formula  symmetry  system  functional  result
SnGaMn  I4mm  +0.5% biaxial strain parallel to (001)  PBEsol+DMFT  maximum dynamically screened moment of a d shell in the paramagnetic state 3.120 μB; largest instantaneous d-shell moment m_inst 3.361 μB
BNbO4  I-4  same cell size and shape as BVO4  PBEsol+DMFT  maximum dynamically screened moment of a d shell in the paramagnetic state 0.000 μB; largest instantaneous d-shell moment m_inst 1.400 μB
KLiAgVTe4  I-4  -  PBEsol+DMFT  maximum dynamically screened moment of a d shell in the paramagnetic state 0.147 μB; largest instantaneous d-shell moment m_inst 1.859 μB
Co2MgCa2  Immm  same cell size and shape as Ca2MgRh2  PBEsol+DMFT  maximum dynamically screened moment of a d shell in the paramagnetic state 0.756 μB; largest instantaneous d-shell moment m_inst 1.413 μB; mass enhancement m*/m 2.731
TiHfBS  P6_3mc  -  PBEsol+DMFT  maximum dynamically screened moment of a d shell in the paramagnetic state 0.096 μB; largest instantaneous d-shell moment m_inst 1.544 μB; mass enhancement m*/m 1.077
cubic MoPbO3  -  -  PBEsol+DMFT  maximum dynamically screened moment of a d shell in the paramagnetic state 0.551 μB; largest instantaneous d-shell moment m_inst 1.779 μB; mass enhancement m*/m 1.548
CaPdCuGa2  I-4m2  -  PBEsol+DMFT  maximum dynamically screened moment of a d shell in the paramagnetic state 0.019 μB; largest instantaneous d-shell moment m_inst 0.672 μB; mass enhancement m*/m 1.004
Ni2YSi2  I4/mmm  -  PBEsol+DMFT  maximum dynamically screened moment of a d shell in the paramagnetic state 0.062 μB; largest instantaneous d-shell moment m_inst 0.985 μB; mass enhancement m*/m 1.174
Mo (molybdenum)  Ibam  -  PBEsol+DMFT  maximum dynamically screened moment of a d shell in the paramagnetic state 0.129 μB; largest instantaneous d-shell moment m_inst 1.779 μB; mass enhancement m*/m 1.124
GaAgIrTi  F-43m  -  PBEsol+DMFT  maximum dynamically screened moment of a d shell in the paramagnetic state 0.182 μB; largest instantaneous d-shell moment m_inst 1.567 μB; mass enhancement m*/m 1.107
Mn4Al3Si  P4/mmm  +1.5% biaxial strain in the (001) plane  PBEsol+DMFT  maximum dynamically screened moment of a d shell in the paramagnetic state 2.057 μB; largest instantaneous d-shell moment m_inst 2.620 μB
NiIrCo3  Cm  -  PBEsol+DMFT  maximum dynamically screened moment of a d shell in the paramagnetic state 0.758 μB; largest instantaneous d-shell moment m_inst 1.633 μB; mass enhancement m*/m 2.042